DFT results

formula & symmetry & functional & shortest Ag–Al bond length [Å] & shortest Mg–Ag bond length [Å] \\
\hline
MgAg6Al5 & Cmmm & r2SCAN & 2.80 & 2.86 \\